Simulation summary

splitting of AlH(CH3)2* into AlH(CH3)* and CH3* on the aluminum-terminated (001) face of theta-CuAl2 already bearing 2.2 acetylacetonate groups per square nanometer, 1.83 nm² cell, acac: acetylacetonate; harmonic transition-state theory on rev-vdW-DF2 (remark: this method missed its lab check on clean surfaces' barriers; the surface itself rearranges; the layer rearranges into a lower form than its reference; the layer has a lower arrangement that the search missed; counts from the reactant's rearranged layer); decadic logarithm of the forward rate coefficient in s⁻¹ at 200 °C 12.4; decadic logarithm of the forward rate coefficient in s⁻¹ at 300 °C 12.5; decadic logarithm of the forward rate coefficient in s⁻¹ at 400 °C 12.5